Calculated properties

mTASK gives a 2D slab of SiSSe (P21/c, #14) (1 layer) an ionization energy of 6.7 eV.
HSE06 predicts that Ba6PdAg5 (Cmmm, #65) has a density of states within about 0.4 eV of the Fermi level of 0.711 states/eV per atom.
GGA-PBEsol predicts that indium at the germanium position (In_Ge) (site 4 of 12) in Ge3Si (R3m, #160) (1 in 36) (remark: doubtful: it relaxed to a cell whose proportions differ from the given one's by over 8%) has a substitution energy of 0.8 eV.
r²SCAN predicts that a (10-10) film of Ni2Zn2Ge (about 14 Å thick (on the ordered crystal's own axes)) has a density of states within about 0.2 eV of the Fermi level of 0.440 states/eV per atom.
r²SCAN predicts that Sc3Cu7Zn2 (C2/m, #12) has a density of states within about 0.4 eV of the Fermi level of 0.612 states/eV per atom.
r²SCAN predicts that LaNi2BiSb (P4/nmm, #129) has a lattice constant a of 4.568 Å, a lattice constant c of 10.15 Å, a density of 9.206 g/cm³, a mean distance to the nearest neighbour of 2.693 Å and a shortest distance between two atoms of 2.485 Å.
OFR2 gives a neutral vacancy on the titanium sublattice (V_Ti) (site 1 of 5) in Ti12InSn3 (Pmmm, #47) (32-atom cell) a density of states within about 0.4 eV of the Fermi level of 1.427 states/eV per atom.
PBEsol+DMFT predicts that IrPd3Ni4Si8 (Cm, #8) has a largest lasting moment of a d shell in the paramagnet of 0.041 μB and a largest instantaneous moment of a d shell of 0.978 μB.